{"formula": "C10H8I2N2Pt", "sg": "No. 15", "case": "pressurized to 2 GPa", "xc": "rVV10", "remark": "doubtful", "electron effective mass [electron masses]": 2.64}
{"formula": "LuSeO3F", "sg": "No. 2", "case": "-0.5% isotropic strain within the (001) plane", "xc": "PBEsol", "electron effective mass [electron masses]": 1.71}
{"formula": "NaLiRaSnTe4", "sg": "No. 82", "xc": "PBEsol", "onset of strong absorption (10 per μm) [eV]": 1.886, "reflectance at 589 nm [%]": 37.93, "refractive index at 589 nm": 3.636, "extinction coefficient at 589 nm": 1.393, "refractive index at 193 nm": 1.300, "extinction coefficient at 193 nm": 1.940}
{"formula": "Nb2MnFeIr2Al2", "sg": "No. 115", "xc": "r2SCAN", "volume [Å³ per atom]": 14.2}
{"formula": "CdZn5S5Se", "sg": "No. 156", "xc": "HSE06", "calculated band gap [eV]": 2.41}
{"formula": "BaCu4Se3", "sg": "No. 63", "case": "-1.5% isotropic strain within the (100) plane", "xc": "HSE06", "calculated band gap [eV]": 0.85}
{"formula": "SnCd3Se4", "sg": "No. 13", "xc": "PET-OMat-S (machine-learned potential)", "volume [Å³ per atom]": 24.8}
{"formula": "Cs2CaPb2Te4", "sg": "C2/m", "xc": "LDA", "electron effective mass [electron masses]": 0.27}